* gas-phase reaction Mg(NiPr2)2 → Mg(NiPr2) + NiPr2: PBE0-D3(BJ) interatomic distance from magnesium to the nitrogen atom of the leaving ligand in the reactant 1.913 angstrom, sum of Wiberg-Mayer bond orders to the leaving ligand 0.39, relaxed force constant of the breaking bond 247 N/m, Σq_Bader over the atoms of the leaving ligand, reactant state -0.84 e, De to unrelaxed fragments 307 kJ/mol